Calculated properties

Mo$_5$Ge$_3$ in I4/mcm, no. 140, (110) facet, outermost layer half a layer of Ge, subsurface 2 Mo; r²SCAN; work function φ: 4.74 eV
V$_3$Sr$_4$O$_{10}$ in I4/mmm, no. 139, (101) facet, outermost layer Sr, subsurface O, Sr and O; r²SCAN; work function φ: 1.88 eV
LuPd2Si2 in I4/mmm, (001) surface, ending in half a plane of Lu over Si; r²SCAN; work function φ: 3.28 eV
Ti$_5$Si in R32, no. 155, (01$\bar{1}$2) facet, outermost layer TiSi, subsurface Ti; r²SCAN; work function φ: 3.81 eV